Simulation summary

| crystal | system | functional | remark | result |
|---|---|---|---|---|
| F_i defect in amorphous In-Ga oxide, cation ratio In:Ga = 1:2 | site of a twofold-coordinated fluoride anion at charge -1, F–Ga distances of 2.01 and 2.05 Å, Fermi energy at the conduction band edge, with respect to ½F₂ | r2SCAN meta-GGA | a learned potential made the glass; not checked against measurements; one site in one model | formation energy in charge state -1 -3.33 eV |
| CH₂C(O)O on Ru(0001) | - | optB88-vdW//rev-vdW-DF2 | the same calculation in rev-vdW-DF2 missed its lab check | formation energy referenced to gas-phase CH₄, H₂O and H₂ 1.52 eV |
| N_O in a-InGaZnO₄ | O position with an original first shell of Ga at 1.89 Å, Zn at 1.95 Å and In at 2.12 Å, E_C − E_F = 0, w.r.t. ½N₂ and ½O₂ | r2SCAN meta-GGA | a learned potential made the glass; not checked against measurements, and a related check on crystals missed; one site in one model | formation energy in charge state -1 4.10 eV |
| CH₃CCHC(CH₃)O on Mo(110) | - | r2SCAN+rVV10//rev-vdW-DF2 | the same calculation in rev-vdW-DF2 missed its lab check | formation energy referenced to gas-phase CH₄, H₂O and H₂ 2.66 eV |
| CH₂N on Ir(111) | - | optB88-vdW//rev-vdW-DF2 | the same calculation in rev-vdW-DF2 missed its lab check | formation energy referenced to gas-phase CH₄, NH₃ and H₂ 1.05 eV |
| Si-terminated PtSi(011) slab (axes b < a < c) carrying adsorbed CH₂CHCC | - | RPBE//rev-vdW-DF2 | the same calculation in rev-vdW-DF2 missed its lab check; the surface itself rearranges | formation energy (reference species: CH₄(g), H₂(g)) 6.46 eV |
| CH₃CH₂C adsorbed on the Si-terminated Mo₃Si(110) surface | - | optB88-vdW//rev-vdW-DF2 | the same calculation in rev-vdW-DF2 missed its lab check | formation energy (reference species: CH₄(g), H₂(g)) 2.31 eV |
| SiHF₂ on Rh(111) | - | RPBE//rev-vdW-DF2 | the same calculation in rev-vdW-DF2 missed its lab check | formation energy referenced to gas-phase HF, SiH₄ and H₂ -2.78 eV |